Computed values

With DFT (r2SCAN), we obtain for the 119Sn Mössbauer effect in Mg2SnTa2O8 (C2/c, monoclinic) a Sn isomer shift δ (vs. CaSnO3 or SnO2) of 4.34 mm/s, a quadrupole splitting (QS) at the Sn site of 0.29 mm/s, a tin electric field gradient (Vzz) of -3.40 ×10²¹ V/m² and an EFG asymmetry (Sn) of 0.42.